Simulation summary

Crystal; Symmetry; Theory; Lattice constant a [Å]
Ca1 In1 Mg1 Sc1; No. 216; DFT-r2SCAN; 7.397